According to MACE-MPA-0 (machine-learned potential), VAu4 [I4/mmm] (+1.5% biaxial strain in the (001) plane) has a softest optical mode frequency at q = 0 (negative if unstable) of 43.42 cm^-1. At the r2SCAN+D3(BJ) level, As4S5 (tetraarsenic pentasulfide) [P21] (on the lattice of P4S5) shows a softest optical mode frequency at q = 0 (negative if unstable) of 32.71 cm^-1. According to r2SCAN meta-GGA, SnGe3S2Se2 [R3m] (remark: doubtful: it relaxed to a cell whose proportions differ from the given one's by over 8%) has a softest optical mode frequency at q = 0 (negative if unstable) of 40.44 cm^-1, an orientationally averaged electronic relative permittivity ε_r,∞ of 17.67 and a mean long-wavelength refractive index of 4.203. At the BLYP level, VSe (vanadium monoselenide) [P63/mmc] (remark: not the ground state) shows a softest optical mode frequency at q = 0 (negative if unstable) of 121.9 cm^-1. At the DFT (PBEsol) level, HfVGa [P4/nmm] shows a softest optical mode frequency at q = 0 (negative if unstable) of 93.71 cm^-1. According to GFN1-xTB (tight binding), Si5C [P3m1] has a softest optical mode frequency at q = 0 (negative if unstable) of 95.03 cm^-1. According to r2SCAN meta-GGA, Mg2ScPd2 [C2/m] has a softest optical mode frequency at q = 0 (negative if unstable) of 83.76 cm^-1. According to PBE0, NaLiAu2F8 [C2/m] (+3.6% biaxial strain in the (001) plane) has a softest optical mode frequency at q = 0 (negative if unstable) of -115.4 cm^-1.